DFT results

When Ca2Al2Se5 (P-3m1) is calculated with r2SCAN+rVV10, the elastic constant (C11) is 83.0 GPa, the elastic constant (C12) is 31.8 GPa, the elastic constant (C13) is 17.5 GPa, the elastic constant (C33) is 51.0 GPa, the elastic constant (C44) is 14.2 GPa and the elastic constant (C14) is -0.4 GPa.